Calculated properties

Compound & Symmetry & System & Functional & Remark & Result \\
\hline
NaBaNb2O6 & Cmmm & - & DFT (r2SCAN) & - & lattice constant a 8.051 Å; lattice constant b 8.051 Å; lattice constant c 4.038 Å \\
diiron trioxide & R$\bar{3}$c, No. 167 & oxygen-site bromine (Br$_{\mathrm{O}}$), 1 of 24 replaced & hybrid DFT (HSE06) & doubtful: the cells may be in different spin or electronic states, so their differences needn't come from the stated change & net spin moment of the cell 55 μB \\